According to PBE+D3(BJ), hexagonal Na<sub>3</sub>Sb (under 0.5 GPa) has a calculated band gap E<sub>g</sub> of 0.53 eV. As measured, Na3Sb (α, P63/mmc) at ambient pressure has a band gap of 1.1 eV.
At the PBE+D3(BJ) level, Bi<sub>2</sub>O<sub>3</sub> (space group #164) (under 3 GPa) shows a calculated band gap E<sub>g</sub> of 1.12 eV. As measured, Bi2O3 (phase not stated) at ambient pressure has a band gap of 2.8 eV (300 K, direct).
At the LDA level, perovskite CsCdF₃ ((111) in-plane biaxial strain of +3%, no out-of-plane cell relaxation) shows a calculated band gap E<sub>g</sub> of 3.13 eV.
According to HSE06@PBE, GaBPSb (space group #156) (biaxially strained by +1.6% in the (10-10) plane, cell otherwise fixed) has a calculated band gap E<sub>g</sub> of 1.07 eV.
At the r²SCAN level, HfSiO<sub>4</sub> (space group #65) (in the TiSiO<sub>4</sub> lattice) shows a calculated band gap E<sub>g</sub> of 2.04 eV. Measurements on unstrained HfSiO4 (amorphous) find a band gap of 6.0 eV.
At the LAK level, ordered InP<sub>0.375</sub>As<sub>0.625</sub> (space group #6) (Pm site ordering, fraction of unlike pairs = 42%) shows a calculated band gap E<sub>g</sub> of 0.88 eV.
According to HSE, cuprite Cu<sub>2</sub>O (sheared by +2.25% between the [001] and [110] axes) has a calculated band gap E<sub>g</sub> of 1.93 eV. In experiments on unstrained Cu2O (cubic, Pn-3m), the band gap is 2.17 eV (298 K).
At the PBE+D3(BJ) level, As<sub>2</sub>P<sub>5</sub>Br<sub>3</sub> (space group #8) shows a calculated band gap E<sub>g</sub> of 0.00 eV.